{"formula": "bond-breaking step CH₃CH₂OH* → CH₃CHOH* + H* on bromine-precovered molybdenum (110), 5.3 Br nm⁻²", "case": "supercell area of 1.12 nm²", "xc": "harmonic transition-state theory on RPBE//rev-vdW-DF2", "remark": "the layer rearranges into a higher form than its reference, and a lower one may exist; the barrier may be too high, as the path starts above the reactants' lowest state", "log10 of the forward rate constant in s⁻¹ (200 °C)": -0.5, "log10 of the forward rate constant in s⁻¹ (300 °C)": 1.6, "log10 of the forward rate constant in s⁻¹ (400 °C)": 3.1, "log10 of the backward rate constant in s⁻¹ (300 °C, per site at unit coverages)": 6.8}
{"formula": "the reaction cyclo[C(CF3)CHC(CF3)OSiHO]* → SiHOC(CF3)(CHC(CF3)(O))* on Rh(111)", "xc": "harmonic transition-state theory on RPBE//rev-vdW-DF2", "log10 of the forward rate constant in s⁻¹ (200 °C)": 7.5, "log10 of the forward rate constant in s⁻¹ (300 °C)": 8.4, "log10 of the forward rate constant in s⁻¹ (400 °C)": 9.1, "log10 of the backward rate constant in s⁻¹ (300 °C)": 12.1}
{"formula": "reaction Ru(tmm)* + O* → Ru* + CH2C(CH2)CH2O* on Ru(10-11)", "case": "tmm: trimethylenemethane", "xc": "harmonic transition-state theory on r²SCAN+rVV10//rev-vdW-DF2", "remark": "the same calculation in rev-vdW-DF2 missed its lab check on barriers; the saddle is only one stage's, and another may be higher; DFT didn't follow the whole path", "log10 of the forward rate constant in s⁻¹ (200 °C, per site at unit coverages)": -12.3, "log10 of the forward rate constant in s⁻¹ (300 °C, per site at unit coverages)": -7.8, "log10 of the forward rate constant in s⁻¹ (400 °C, per site at unit coverages)": -4.6, "log10 of the backward rate constant in s⁻¹ (300 °C, per site at unit coverages)": 2.3}
{"formula": "the reaction CCHCH2CHCCH2CH2CHO* + O* → CCHCH2CHCCH2CH2CO* + OH* on Ir(111)", "xc": "harmonic transition-state theory on RPBE//rev-vdW-DF2", "log10 of the forward rate constant in s⁻¹ (200 °C, per site at unit coverages)": 7.9, "log10 of the forward rate constant in s⁻¹ (300 °C, per site at unit coverages)": 8.8, "log10 of the forward rate constant in s⁻¹ (400 °C, per site at unit coverages)": 9.5, "log10 of the backward rate constant in s⁻¹ (300 °C, per site at unit coverages)": 2.0}